Calculated properties

[transition-state theory on rev-vdW-DF2//r²SCAN+rVV10] H-terminated Ge(110), reaction GeH3SiH3(g) + H* → SiH3* + GeH4(g) (exchange with a surface group; the two bonds swap partners) at a surface Ge atom, 1.36 nm² cell (remark: not checked against measurements): log₁₀ of the rate of crossing the barrier from the gas, per free site, in s⁻¹, at p = 1 Torr and T = 300 °C = -13.6, log₁₀ of the rate of crossing the barrier from the gas, per free site, in s⁻¹, at p = 1 Torr and T = 400 °C = -11.2, log₁₀ of the rate of crossing the barrier from the gas, per free site, in s⁻¹, at p = 1 Torr and T = 500 °C = -9.4, lg(k/s⁻¹), adsorbed state → TS, at 300 °C = -4.6, lg(k/s⁻¹), adsorbed state → TS, at 400 °C = -2.1, lg(k/s⁻¹), adsorbed state → TS, at 500 °C = -0.2
[transition-state theory on RPBE//r²SCAN+rVV10] hydroxylated α-cristobalite SiO2(101) (single silanols, 4.9 OH/nm²), reaction O-WF5* + HCOOH → O-WF4(O2CH)* + HF (co-reactant's ligand exchange; following O-H* + WF6 → O-WF5* + HF; the grafted W is bonded to one O of the surface), 1.63 nm² cell (remark: r2SCAN+rVV10 missed its lab check on barriers; a higher saddle may lie on the way): base-10 logarithm of the forward reaction rate (s⁻¹ per vacant site) for the gaseous reactant at 1 Torr and 100 °C = -13.5, base-10 logarithm of the forward reaction rate (s⁻¹ per vacant site) for the gaseous reactant at 1 Torr and 200 °C = -10.6, base-10 logarithm of the forward reaction rate (s⁻¹ per vacant site) for the gaseous reactant at 1 Torr and 300 °C = -8.6, base-10 logarithm of the forward reaction rate (s⁻¹ per vacant site) for the gaseous reactant at 1 Torr and 400 °C = -7.2, log10(kf/s⁻¹) at 100 °C starting from the adsorbed pre-reaction complex = -5.7, log10(kf/s⁻¹) at 200 °C starting from the adsorbed pre-reaction complex = -2.0
[transition-state theory on HSE06-D3(BJ)//r²SCAN+rVV10 with a ωB97M-V cluster correction] Si(110), with one H on each top Si atom, etch step (*Si)(*SiH)2SiH + NF2(g) → (*Si)(*SiH)2Si• + NHF2(g) (NF2• taking H), 1.25 nm² cell (remark: r2SCAN+rVV10 missed its lab check on barriers; semilocal DFT tends to lower or remove radicals' barriers): base-10 logarithm of the reaction rate in s⁻¹ per unoccupied site, starting from the gaseous reactant at 1 Torr and 25 °C = -7.3, base-10 logarithm of the reaction rate in s⁻¹ per unoccupied site, starting from the gaseous reactant at 1 Torr and 250 °C = -3.0, base-10 logarithm of the reaction rate in s⁻¹ per unoccupied site, starting from the gaseous reactant at 1 Torr and 600 °C = -0.5, log₁₀[k(25 °C)/s⁻¹] for reaction from the adsorbed complex = 1.1
[transition-state theory on HSE06-D3(BJ)//r²SCAN+rVV10 with a CCSD(T) cluster correction] NH2/NH-terminated β-Si3N4(0001) (6.0 and 6.0 nm⁻², respectively), reaction N-SiMe(NMe2)2* + NH3 → N-SiMe(NH2)(NMe2)* + HNMe2 (co-reactant's ligand exchange; following N-H* + SiMe(NMe2)3 → N-SiMe(NMe2)2* + HNMe2; the grafted Si is bonded to one NH of the surface), 1.50 nm² cell (remark: r2SCAN+rVV10 missed its lab check on barriers): base-10 logarithm of the forward reaction rate (s⁻¹ per vacant site) for the gaseous reactant at 1 Torr and 100 °C = -17.3, base-10 logarithm of the forward reaction rate (s⁻¹ per vacant site) for the gaseous reactant at 1 Torr and 200 °C = -13.3, base-10 logarithm of the forward reaction rate (s⁻¹ per vacant site) for the gaseous reactant at 1 Torr and 300 °C = -10.7, base-10 logarithm of the forward reaction rate (s⁻¹ per vacant site) for the gaseous reactant at 1 Torr and 400 °C = -8.8, log10(kf/s⁻¹) at 100 °C starting from the adsorbed pre-reaction complex = -12.2, log10(kf/s⁻¹) at 200 °C starting from the adsorbed pre-reaction complex = -7.4